crystal	symmetry	case	method	remark	result
amorphous In-Ga oxide (In:Ga = 2:1)	-	O atom (of a hydroxyl; neighbours Ga at 1.86 Å (which has 5 O), In at 2.16 Å (5 O); H at 1.026 Å; 1.03 Å from the defect) at interstitial H (charge +1; as a hydroxyl; nearest metals In at 2.3 Å, Ga at 2.4 Å, Ga at 2.7 Å, In at 3.0 Å and In at 3.2 Å)	HSE06 ΔSCF on r2SCAN geometries	a learned potential made the glass; without the cell's charged background, about 0.2 eV higher per unit of positive charge	core-level O 1s binding-energy shift (relative to its element's mean in the defect-free film) 1.21 eV
Al2O3-covered Al0.25Ga0.75N(0001)	-	O atom (bonded to 3 Al at 1.83 to 2.03 Å; 1.4 Å from the defect's centre; 2.4 Å into the amorphous Al2O3 from the interface at the N face (000-1) of Al0.25Ga0.75N) at an O vacancy (charge +2; 1.7 Å into the amorphous Al2O3 from the interface at the N face (000-1) of Al0.25Ga0.75N) in a stack	PBEsol ΔSCF on HSE06 geometries	atoms' shifts narrowly missed their lab check; one small model of the interface; the glass has partly ordered; includes a wider rearrangement of the stack	core-level O 1s binding-energy shift (relative to the same atom without the defect) 1.34 eV; initial-state part of the O 1s shift (relative to the same atom without the defect) 1.95 eV; final-state (screening) part of the O 1s shift (relative to the same atom without the defect) -0.61 eV
α-cristobalite SiO2(101) with 4.9 single silanols per nm²	-	O atom (in C3H8O3V; bonded to H and V; donating an H bond to O) of the adsorbed product of the step O-VO(OiPr)2* + H2O → O-VO(OH)(OiPr)* + iPrOH (earlier: VO(OiPr)3 binds at O-H and loses OiPr as iPrOH), coverage 0.61 per nm²	r2SCAN ΔSCF on r2SCAN+rVV10 geometries	not checked against measurements; the product may have lower forms	core-level O 1s binding-energy shift (relative to O bonded to V in gaseous VO(OiPr)3) 1.08 eV; initial-state part of the O 1s shift (relative to O bonded to V in gaseous VO(OiPr)3) 0.91 eV; final-state (screening) part of the O 1s shift (relative to O bonded to V in gaseous VO(OiPr)3) 0.17 eV
SiO2/Si(001) stack	-	O atom (bonded to 2 Si at 1.62 to 1.64 Å with an angle of 167°; 3.8 Å from the defect's centre; 1.1 Å into the amorphous SiO2 from the interface) at a Si dangling bond (backed by three Si, a model of the Pb1 centre) with added Br (charge 0; at the interface) in a stack	HSE06 ΔSCF	atoms' shifts narrowly missed their lab check; one small model of the interface	core-level O 1s binding-energy shift (relative to the same atom without the defect) -0.15 eV
monoclinic HfO2	P21/c	In on Hf's site next to Ta on Hf's site, charge 0, atom: O with 1 Ta at 1.93 Å, 1 Hf at 2.08 Å and 1 In at 2.29 Å, 1.9 Å from the defect	PBEsol ΔSCF on r2SCAN geometries	such values missed their lab check	core-level O 1s binding-energy shift (relative to the same site in the perfect crystal) 0.03 eV; core-level O 1s binding-energy shift (relative to the mean over O's sites in the perfect crystal) -0.21 eV
HfO2/SiO2 on strained Si0.75Ge0.25(001) with the in-plane lattice constant of Si	-	O atom (bonded to 2 Si at 1.58 to 1.74 Å with an angle of 141°; 2.7 Å from the defect's centre; 2.5 Å into the amorphous SiO2 from the Si0.75Ge0.25/SiO2 interface at the channel's upper face) at a Si dangling bond (backed by one Ge, one O and one Si) with added O (charge -1; 0.3 Å into the amorphous SiO2 from the Si0.75Ge0.25/SiO2 interface at the channel's upper face) in a stack	HSE06 ΔSCF	atoms' shifts narrowly missed their lab check; one small model of the interface; the alloy is an ordered stand-in	core-level O 1s binding-energy shift (relative to the same atom without the defect) -1.74 eV
amorphous In-Ga-Zn oxide (In:Ga:Zn = 3:2:1)	-	O atom (of a hydroxyl; neighbours Ga at 1.98 Å (which has 4 O), In at 2.17 Å (6 O); H at 0.978 Å; 0.98 Å from the defect) at interstitial H (charge -1; as a hydroxyl; nearest metals Ga at 2.4 Å, In at 2.5 Å, In at 2.8 Å, In at 3.0 Å and In at 3.6 Å)	LAK ΔSCF on r2SCAN geometries	a learned potential made the glass; it may ionize in a larger cell; metals trap two of the electrons, and in HSE06 such forms are almost never as stable as charge +1; without the cell's charged background, about 0.2 eV higher per unit of positive charge	core-level O 1s binding-energy shift (relative to its element's mean in the defect-free film) 2.14 eV
amorphous Al2O3/amorphous SiO2 heterostructure	-	O atom (bonded to 4 Al at 1.82 to 2.04 Å; 4.3 Å from the defect's centre; 5.4 Å into the amorphous Al2O3 from the interface) at an O vacancy (charge +2; 3.7 Å into the amorphous Al2O3 from the interface) in a stack	HSE06 ΔSCF	atoms' shifts narrowly missed their lab check; one small model of the interface; includes a wider rearrangement of the stack	core-level O 1s binding-energy shift (relative to the same atom without the defect) 1.39 eV